4-layer WSe2 slab with stacking order AbA BcB CaC AbA, site order bottom to top, uppercase = anion, symmetric double-gate doping, T_el = 300 K, fixed ions by DFT (LDA) (remark: not checked against measurements) → proportion of carriers residing in layer 3 from the bottom for a total sheet hole density of 1×10¹³ cm⁻² 0.48, proportion of carriers residing in layer 4 from the bottom for a total sheet hole density of 1×10¹³ cm⁻² 0.22, proportion of carriers residing in layer 1 from the bottom for a total sheet hole density of 0.3×10¹³ cm⁻² 0.03, proportion of carriers residing in layer 2 from the bottom for a total sheet hole density of 0.3×10¹³ cm⁻² 0.24, proportion of carriers residing in layer 3 from the bottom for a total sheet hole density of 0.3×10¹³ cm⁻² 0.51, proportion of carriers residing in layer 4 from the bottom for a total sheet hole density of 0.3×10¹³ cm⁻² 0.22